| compound | space group | functional | remark | E<sub>f</sub> [eV per atom] |
|---|---|---|---|---|
| ordered Ti<sub>0.5</sub>Zr<sub>0.5</sub>Cu | No. 99 | DFT (LDA) | - | -0.13 |
| AuTi<sub>3</sub> | No. 139 | rev-vdW-DF2 | - | -0.25 |
| Al<sub>2</sub>Mo<sub>3</sub>V<sub>3</sub>C<sub>4</sub> | No. 164 | r2SCAN+SOC | - | -0.35 |
| SnZrBa<sub>2</sub>O<sub>6</sub> | No. 225 | DFT (LDA) | - | -3.14 |
| BeSrSbH | No. 156 | AM05 | - | -0.58 |
| ordered Cs<sub>0.5</sub>Rb<sub>0.5</sub>CdP | No. 99 | hybrid DFT (HSE06) | - | -0.39 |
| TiSi3C4 | P-4m2 | PET-MAD-S 1.6 (machine-learned potential) | - | -0.27 |
| Ba3Y | Cmmm | r2SCAN+SOC | - | 0.18 |
| ScHgGaAl | Pmmm | MS-PBEl | doubtful: it includes the strain energy of another functional's geometry | -0.46 |
| WV<sub>4</sub> | No. 166 | PET-OMat-S (machine-learned potential) | - | -0.04 |
| NiRu<sub>2</sub>Y<sub>3</sub> | No. 123 | DFT (r2SCAN) | - | -0.36 |
| SrO<sub>4</sub>Br<sub>2</sub> | No. 68 | MACE-MPA-0+D3(BJ) (machine-learned potential) | - | -1.13 |